Within r²SCAN with semicore states, an In atom (bonded to 6 O at 2.14 to 2.34 Å) in amorphous InGaZnO4 (cooled at 3 K/ps) (defect-free, quenched sample 2) (remark: such values missed their lab check, which had only other elements; a learned potential made the glass) is found to have a ¹¹⁵In NMR quadrupolar coupling parameter C_Q of 222 MHz.

Within r²SCAN, sulfur-site phosphorus in zinc-blende ZnS (lowest-energy configuration for each charge state) (remark: not checked against measurements) is found to have an elastic dipole P at charge -1, Fermi level at the valence band maximum, with Pij = P δij (positive for expansion of the host) of 0.8 eV.

CH2C(C)CH2* → CH2CC* + CH2* on Al-terminated RuAl(100) was studied in rev-vdW-DF2 (remark: not checked against measurements), where its reaction energy relative to isolated adsorbed species, without coadsorbate interactions equals 1.13 eV.

the second intermediate in the aqueous oxidation of the Ge-Si bond of Ge(GeH3)(SiH3)(OH)-SiH3 (a cluster model of SiGe) by HO2⁻ (3 further explicit waters, etchant at 1 mol/L, multistep oxidation; at this point: with the bond broken and nothing in its place) was studied in B3LYP-D4/C-PCM, where its internuclear distance of the scissile Ge–Si bond to the leaving group equals 4.378 Å.

Within r²SCAN+rVV10, the reaction Si-H* + Ru(chd)(CO)3 → Si-Ru(CO)3(chd·H)* (Ru(chd)(CO)3 = tricarbonyl(1,3-cyclohexadiene)ruthenium) on Si(100)-(2×1) with H-Si-Si-H surface dimers (one H per dimer atom) (1.18 nm² supercell) (remark: this method missed its lab check on barriers; the saddle may be that of another motion) is found to have a barrier height measured from the adsorbed state of 1.25 eV and a transition-state energy relative to the separated reactants of 0.77 eV.

nitrogen substituting for oxygen in amorphous indium gallium oxide with In:Ga = 1:5 (site: O, original bonds: O–Ga 1.87 Å, O–Ga 1.94 Å, O–In 2.16 Å) was studied in r²SCAN (remark: a learned potential made the glass; not checked against measurements, and a related check on crystals missed; one site in one model), where its energy of the oxygen vacancy filling reaction with half a molecule of N2 (defect charge 0 unfilled and -1 filled, Fermi level at the conduction band minimum, negative if favoured) equals -1.00 eV and its energy of the oxygen vacancy filling reaction with half a molecule of N2 (defect charge +2 unfilled and -1 filled, Fermi level at the conduction band minimum, negative if favoured) equals -1.43 eV.

Within LDA on r²SCAN+rVV10 geometries, a free-standing (100) film of 8 cation layers cut from tetragonal (P42/nmc) ZrO2 (indexed on a 3.6 × 3.6 × 5.2 Å cell, at -1.5% biaxial strain, bare) (remark: not checked against measurements) is found to have an energy of the bulk counterpart under the same strain above the strain-free bulk P21/c phase of 42.3 meV per cation.

Within B2GP-PLYP-D3(BJ)//ωB97X-D3(BJ), electron attachment to an isolated C2F5I molecule with dissociation into neutral CF2I and the CF3⁻ anion (parent molecule: pentafluoroiodoethane) (remark: not checked against measurements) is found to have a thermochemical reaction threshold ΔE(0 K) of 2.08 eV.

The reaction Hf(NEtMe)4 → C12H31HfN4* + H* (by C-H scission; Hf(NEtMe)4 = tetrakis(ethylmethylamido)hafnium) at a full inhibitor layer of acetylacetone (enol) (bound by Hacac → C5H7O2* + ½ H2; 2.5 per nm²) on Ru (0001), bare (in-plane cell area 1.57 nm², pressure of the gas 10 Pa) was studied in transition-state theory on rev-vdW-DF2//r²SCAN+rVV10 (remark: not checked against measurements; a product has no bond to the surface, and might desorb; an unconfirmed saddle; assumes that the H is carried off; the inhibitors move aside, over an unknown barrier; with estimated vibrations), where its log10 of the net rate per site in s⁻¹ at 150 °C, for this reaction in the absence of competing ones equals -14.8, its log10 of the net rate per site in s⁻¹ at 250 °C, for this reaction in the absence of competing ones equals -13.3 and its log10 of the net rate per site in s⁻¹ at 350 °C, for this reaction in the absence of competing ones equals -12.2.

Within B3LYP-D4/C-PCM with no outer waters, [Cd(C2H4O7P2)(H2O)4]2− in water (distorted octahedral, singlet, ligand bound by 2 phosphoryl O, protonated at alcohol O; ligand, in any protonation state: 1-hydroxyethane-1,1-diphosphonate) is found to have a bond distance d(O–H) for the H with the most positive atomic charge of 0.972 Å, a vibrational ZPE of 476.9 kJ mol⁻¹ and a number of atoms directly bonded to the cadmium atom of 6.

Carbon-site magnesium in 3C-SiC was studied in G₀W₀@r²SCAN + r²SCAN relaxation energies (remark: not converged with the cell's size; not checked against measurements), where its E(+1/0) - E_VBM equals 2.00 eV.

BaZrO3 (perovskite, 8 f.u. cell, 2 Ca in place of Ba) (1 SQS cell, stress = 0) was studied in PBEsol (remark: not checked against measurements; the perovskite cell's tilts and polarity may come from its cation order), where its energy with respect to 0.75 BaZrO3 + 0.25 CaZrO3 in their perovskite phases equals 139.8 meV per formula unit.

Tungsten in an interstitial position in monoclinic HfO2 (P21/c) was studied in DD-RSH-CAM, where its r_min(W–O), charge state q = +6 equals 1.86 Å, its r_min(W–O), charge state q = +5 equals 1.89 Å, its r_min(W–O), charge state q = +4 equals 1.85 Å, its r_min(W–O), charge state q = +3 equals 2.04 Å, its r_min(W–O), charge state q = +2 equals 2.05 Å and its r_min(W–O), charge state q = +1 equals 2.08 Å.

Within ωB97M-V//ωB97X-D3(BJ), the gas-phase reaction Ru(tmm)(CO)2 + Si(OH)3(Si(OH)3) → Ru(Si(OH)3)2(tmm)(CO)2 (second reactant: a molecular model of an oxygen vacancy, which is an Si-Si bond; surface modeled: silica; tmm: trimethylenemethane) (remark: not checked against measurements) is found to have a ΔH‡(298 K) relative to separated reactants on the singlet surface of -29.3 kJ mol⁻¹.

Within RPBE, the bcc Mo(110) / 1 atomic plane of hcp Ru(0001) / bcc Mo(110) junction (stack listed bottom to top, 14:15:14 surface unit cells, maximum strain 1.8%, twist between close-packed rows of successive crystals 11° then 11°) (remark: the same calculation in r2SCAN missed its lab check; an idealized interface; a layer is distorted or partly rebuilt) is found to have a work of adhesion between the Ru and the upper Mo of 4.16 J m-2.

An O vacancy (charge +1; the missing O was bonded to 1 Ga and 2 Zn; nearest metals Zn at 1.6 Å, Ga at 1.8 Å, Zn at 2.4 Å, Ga at 3.2 Å and Zn at 3.4 Å) in amorphous Ga-Zn oxide (Ga:Zn = 1:2) was studied in r²SCAN (remark: not checked against measurements; a learned potential made the glass; this form is never the stable one in HSE06), where its square root of the second central moment of the full EPR spectrum due to In, Ga and H hyperfine interactions equals 52.6 mT, its root-mean-square width of the entire electron spin resonance spectrum arising from indium, gallium and hydrogen hyperfine interactions (neglecting the nucleus that broadens it most) equals 1.1 mT and its unpaired-spin participation ratio relative to the cell size (about 160 atoms) equals 0.052.